With GGA-PBE, we obtain for CuSe3 [P4/mmm] a ⟨vF⟩ of 11.76 10⁵ m/s.
Calculations on full-Heusler SnFe₂Ti (-1.5% (001) biaxial strain) with DFT-LDA yield a ⟨vF⟩ of 1.949 10⁵ m/s, an E_strain of 7.345 meV atom⁻¹ and an average of the two in-plane principal stresses (tension taken as positive) of -6.299 GPa.